DFT results

r2SCAN predicts that IrSrZn (space group No. 74) has a DOS(E<sub>F</sub>) (with SOC) of 0.67 per eV per atom.

r2SCAN predicts that Pd<sub>13</sub>Pt<sub>2</sub> (space group No. 2) has a DOS(E<sub>F</sub>) (with SOC) of 1.51 per eV per atom.

r2SCAN gives τ-B<sub>6</sub>Hf<sub>3</sub>Ni<sub>20</sub> a DOS(E<sub>F</sub>) (with SOC) of 0.64 per eV per atom and an atomization energy per atom with SOC of 5.50 eV per atom.

r2SCAN predicts that AuZr6N4 (space group Cmcm) has a DOS(E<sub>F</sub>) (with SOC) of 0.37 per eV per atom.

r2SCAN predicts that Hf<sub>4</sub>Ru<sub>5</sub>Ti (space group No. 123) has a DOS(E<sub>F</sub>) (with SOC) of 0.19 per eV per atom and an atomization energy per atom with SOC of 6.77 eV per atom.

r²SCAN+rVV10 predicts that Bi3Te2Se (space group P-3m1) has a DOS(E<sub>F</sub>) (with SOC) of 0.04 per eV per atom.

r2SCAN predicts that La3Co7Pt2 (space group R-3m) has a DOS(E<sub>F</sub>) (with SOC) of 0.35 per eV per atom and an atomization energy per atom with SOC of 4.68 eV per atom.

r2SCAN gives Au<sub>2</sub>Ca<sub>6</sub>Ga (space group No. 69) a DOS(E<sub>F</sub>) (with SOC) of 0.52 per eV per atom.

r2SCAN gives Ba<sub>2</sub>GePt<sub>8</sub> (space group No. 38) a DOS(E<sub>F</sub>) (with SOC) of 0.48 per eV per atom.

r2SCAN predicts that SrPt2Au10 (space group Fmmm) has a DOS(E<sub>F</sub>) (with SOC) of 0.26 per eV per atom.

r2SCAN gives AlC<sub>2</sub>Nb<sub>4</sub>Sn (space group No. 187) a DOS(E<sub>F</sub>) (with SOC) of 0.44 per eV per atom.

r2SCAN gives Ir<sub>2</sub>LaPSn (space group No. 129) a DOS(E<sub>F</sub>) (with SOC) of 0.32 per eV per atom.